Crystal; Space group; Case; Functional; Remark; Result
WMg3N4; Pmn21; -; r2SCAN; -; "CBM shift per unit temperature at room temperature excluding lattice expansion -0.31 meV/K; CBM ZPR (fixed lattice) -251 meV; conduction band edge shift at room temperature (fixed lattice) -305 meV"
ScLaTe3; Pnma; at 600 K; r2SCAN+rVV10; -; "lattice thermal conductivity along the a axis 0.83 W m-1 K-1; b-axis lattice thermal conductivity 0.63 W m-1 K-1; c-axis lattice thermal conductivity 0.54 W m-1 K-1"
MnLa2O2Se2; Cmc21; -; r2SCAN and HSE06; -; "44 component of the elastic stiffness tensor in Voigt notation 37.5 GPa; 55 component of the elastic stiffness tensor in Voigt notation 32.6 GPa; 66 component of the elastic stiffness tensor in Voigt notation 38.3 GPa"
Ag3PS4; P-43n; electron carriers; r2SCAN+SOC; -; "S (300 K, doping 1e+18 cm⁻³) -310 μV K⁻¹; S (300 K, doping 1e+19 cm⁻³) -134 μV K⁻¹; S (300 K, doping 1e+20 cm⁻³) -37 μV K⁻¹"
Ga2Mg2SrN4; Cm; -; r2SCAN; without LO-TO splitting; highest-frequency Γ mode without LO–TO splitting 724 cm⁻¹
double perovskite MoZnBa2O6; -; electron carriers; r2SCAN+SOC; -; "S (300 K, doping 1e+18 cm⁻³) -654 μV K⁻¹; S (300 K, doping 1e+19 cm⁻³) -456 μV K⁻¹; S (300 K, doping 1e+20 cm⁻³) -262 μV K⁻¹; S (300 K, doping 1e+21 cm⁻³) -100 μV K⁻¹"
Pd2Y2O5; P42/m; at 300 K; r2SCAN; -; "upper cut-off frequency enclosing 50% of the integrated spectral thermal conductivity κ(ω) for 100 nm grains 77 cm⁻¹; upper cut-off frequency enclosing 90% of the integrated spectral thermal conductivity κ(ω) for 100 nm grains 227 cm⁻¹"
double perovskite MoErSr2O6; -; -; r2SCAN+U; 4f levels left out; "energy above the convex hull 0.0 meV atom⁻¹; ρ_calc 6.46 g/cm^3; M_tot (excl. 4f) 1 μB per formula unit"